Crystal  Symmetry  Functional  E_hull [meV per atom]  Energy of cohesion [eV/atom]  ρ [g/cm³]  E_form (SOC) [eV/atom]
RbH₂I₃  P1̄, #2  r2SCAN+rVV10  55  2.19  3.60  -0.537